Simulation summary

Q: What does CHGNet 0.3.0 (machine-learned potential) give for Co5Pd [P-3m1, No. 164] (10 GPa)?
A: The lowest optical phonon frequency at Γ (imaginary shown as negative) is 52.64 cm⁻¹.

In experiments on unstrained Cu2ZnSnS4 (kesterite, I-42m), a = 5.427, c = 10.848 Å (powder, X-ray diffraction) and the density is 4.54 g/cm³ (powder, measured density, not X-ray, direct density measurement).
Task: estimate the r²SCAN result for stannite Cu2ZnSnS4 (+0.75% strain applied along the [100] axis).
Answer: c 10.82 Å, D_calc 4.596 g/cm^3, avg. NN distance r_NN 2.321 Å, min. S–1NN distance 2.297 Å, maximum first-shell S–neighbour separation r_max 2.441 Å and average transverse strain -0.293 %

Task: estimate the GGA-PBEsol result for LaScSe2 [P4/mmm, No. 123] (using the YScSe2 cell parameters).
Answer: ρλ figure of merit for basal-plane transport 10.33 10⁻¹⁶ Ω m² and ρλ product along [001] 10.17 10⁻¹⁶ Ω m²

Task: estimate the HSE06 result for Ti2AgAl3 [Cmmm, No. 65] (+0.75% isotropic strain within the (010) plane).
Answer: V/N 16.2 Å^3/atom

Q: What does r²SCAN give for ScZrRu2 [Fm-3m, No. 225]?
A: The EPC constant λ is 0.138 and the electron mean free path at 300 K is 27.98 nm.

Task: estimate the r²SCAN result for ordered Ge0.5Si0.5O2 [Cmmm, No. 65] (+1% isotropic strain within the (001) plane).
Answer: maximum first-shell Ge–neighbour separation r_max 1.944 Å and relative change in the (001) interplanar spacing -0.540 %

Q: What does MS-B86bl give for Ti2Mo2S5Te3 [P3m1, No. 156]?
A: The density of states N(E) averaged over approximately E_F ± 0.4 eV is 0.419 states/eV per atom.

Task: estimate the GGA-PBEsol result for AgBO2 [I-42d, No. 122].
Answer: B_0 210 GPa